First-principles data

* monoclinic hafnium oxide (space group P2₁/c, monoclinic), Ru interstitial (Ruᵢ), ground-state configuration along the migration path: HSE06 (remark: the supercell may bias an open shell's anisotropy; not checked against measurements) minimum principal component of the elastic dipole tensor, charge state +1, Fermi level at the valence band maximum (positive for expansion) 4.2 eV, intermediate principal value of the force dipole tensor (elastic dipole, positive for dilation of the crystal) in the +1 charge state, E_F at the valence band top 11.7 eV, largest elastic dipole eigenvalue at charge +1, Fermi energy at the valence-band maximum (positive if the lattice expands) 17.1 eV
* self-trapped holes (a peroxide at charge +2) in amorphous InGaZnO4 of low density (5.24 g/cm³), on atoms within a few Å of an O site at the top of the valence band, originally bonded to Ga at 1.81 Å, Zn at 1.93 Å, Zn at 1.95 Å, Fermi level at the conduction band minimum, against the perfect film: DD-PBE0 (remark: a learned potential made the glass; not checked against measurements, and a related check on crystals missed; one site in one model) charged-state formation energy (q = +2) 5.12 eV
* elementary step NiCl₂* + SiCl₃* → NiCl* + SiCl₄* on Si-terminated NiSi₂(111): optB88-vdW//rev-vdW-DF2 (remark: the same calculation in rev-vdW-DF2 missed its lab check; a lower minimum lies just before the saddle; only an estimate, as no saddle converged; further bonds break past the saddle) E_TS − E_IS, with the reactants adsorbed separately as the initial state 0.67 eV
* perovskite SrTiO3 with 1 Ti for Sr and 1 Sr vacancy in 4 formula units, lowest arrangement found, stress-free, space group P1: PBEsol (remark: not checked against measurements) calculated band gap E_g 2.67 eV
* CNC(CH₂)NC* → CH₂CNC* + CN* on Ni(111): harmonic transition-state theory on r2SCAN+rVV10//rev-vdW-DF2 (remark: the same calculation in rev-vdW-DF2 missed its lab check on barriers) log10(k_f/s⁻¹) at 200 °C -0.8, log10(k_f/s⁻¹) at 300 °C 1.6, log10(k_f/s⁻¹) at 400 °C 3.3, log10 of the backward rate constant in site⁻¹ s⁻¹ at 300 °C and unit coverages 4.4
* gallium zinc oxide (amorphous, 2 Ga per 1 Zn), H atom (neighbours Ga at 1.54 Å (which has 4 O); nearest O at 2.58 and 2.59 Å) at an O vacancy holding one H (charge -1; as H on metal; the missing O was bonded to 3 Ga; nearest metals Ga at 1.4 Å, Ga at 1.6 Å, Ga at 2.2 Å, Ga at 3.4 Å and Zn at 3.4 Å): LAK on r2SCAN geometries (remark: such values missed their lab check, which had only other elements; a learned potential made the glass; metals trap two of the electrons, and in HSE06 such forms are almost never as stable as charge +1) C_Q(²H) 0.081 MHz, electric-field-gradient (EFG) asymmetry η 0.01
* In–N bond cleavage in InCl₂(H₂O)-NH₂ (a cluster model of InN) by HF in aqueous solution, 3 additional explicit water molecules, 1 M etchant, pathway in which the metal first binds the incoming group: ωB97M-V/SMD//B3LYP-D4 (remark: this method missed its lab check; the change with temperature is unreliable; the metal has fewer neighbors than in many solids, so may react far more easily than its film; the metal may hold too few waters; ωB97M-V's barriers on metals are below measured ones) overall free-energy barrier ΔG‡ (80 °C, largest climb from the reactants or any earlier minimum) 61.2 kJ mol⁻¹, per-bond log10 TST rate (rate in s⁻¹) for 1 M etchant at T = 80 °C 3.8
* gas-phase reaction MoHCl3 → MoCl2 + HCl: ωB97M(2)//PBE0-D3(BJ) (remark: not checked against measurements; the products need a change of spin) one-step activation enthalpy at 298 K 255.1 kJ mol⁻¹
* gaseous SeOBr, name: bromooxoselenium: binary-encounter-Bethe (BEB) theory on Hartree-Fock orbitals with an ωB97M-V threshold (remark: not checked against measurements) total ionization cross section at an incident electron energy of 70 eV 8.47 Å², total ionization cross section at an incident electron energy of 100 eV 8.15 Å², total ionization cross section at an incident electron energy of 200 eV 6.37 Å², total ionization cross section at an incident electron energy of 500 eV 3.69 Å², total ionization cross section at an incident electron energy of 1000 eV 2.22 Å²
* one zinc atom on a suspended hexagonal BN single layer containing a double vacancy, as adsorbed: r2SCAN+rVV10 (remark: this method missed its lab check) out-of-plane distance from the centre plane of the sheet 0.05 Å
* Al(acac)I adsorbed on Al/Ni-terminated NiAl(110), acac: acetylacetonate: rev-vdW-DF2 (remark: some starts fell apart, so it may be short-lived) net atoms-in-molecules (AIM) charge of the adsorbate 0.48 e, work-function difference between the surface with and without the adsorbate, one adsorbate per 0.94 nm² -0.77 eV, highest unscaled harmonic adsorbate frequency ω_max 3115 cm^-1
* the gas-phase oxidative addition Ru(CO)3 + Si2H6 → Ru(SiH3)2(CO)3: PW6B95-D3(BJ)//ωB97X-D3(BJ) (remark: the same calculation in ωB97M-V missed its lab check on transition metals' reaction enthalpies) heat of reaction ΔH at 298 K -195.0 kJ mol⁻¹